Computed values

We ran r²SCAN on oxygen vacancy with 2 incorporated hydrogen atoms near the interface of amorphous HfO2 on amorphous SiO2 (5.5 Å into the amorphous HfO2 from interface 1) (remark: one site in one model; a metastable level in HSE06; the same calculation in HSE06 missed its lab check) and found that its (+2/+1) charge transition level above the a-HfO2 VBM is 4.06 eV and its (+1/0) charge transition level above the a-HfO2 VBM is 1.61 eV.